Computed values

zinc oxide, Cu_Zn–N_O, charge 0, spin 1, about C1 symmetry, nucleus: N with 1 Cu at 1.82 Å and 3 Zn at 1.96 to 2.06 Å, part of the defect, 1.82 Å from the atom with the most spin
functional: PBEsol on HSE06 geometries
isotropic ¹⁴N hyperfine coupling a: 12.3 MHz
axial ¹⁴N hyperfine coupling b (A∥ = a + 2b): 3.99 MHz
quadrupole coupling eQVzz/h of ¹⁴N: 1.43 MHz
net spin on the atom (in its Voronoi cell): 0.613 electrons

In dangling bond (backed by two As and one O) with added Cl near the interface of HfO2 on In-terminated InAs(001), 0.2 Å into the InAs from interface 1, its upper cation-terminated (001) face against HfO2
functional: r2SCAN
remark: one site in one model; shallow levels aren't counted; a lower structure may be missing; the passivant also bonds to other atoms
stable charge across the gap of InAs: 0.00 e

SnCl2/α-cristobalite SiO2(101), single-silanol density 4.9 nm⁻², coverage 0.61 × 10¹⁴ cm⁻², molecular state
functional: rev-vdW-DF2//r²SCAN+rVV10
remark: the same calculation in r2SCAN+rVV10 missed its lab check
adsorption energy (negative if bound): -0.96 eV

Ag (Fm-3m), In-Pt pair (In on Ag's site and Pt on Ag's site), 108-site supercell, 4.14 Å apart, on lattice sites 4.11 Å apart, sharing 4 host neighbours
functional: RPBE on rescaled r²SCAN geometries
remark: the same calculation in r2SCAN missed its lab check on indium's pairs in Cu and Ag; may not be converged with the k-mesh
binding energy (positive if they attract): -0.039 eV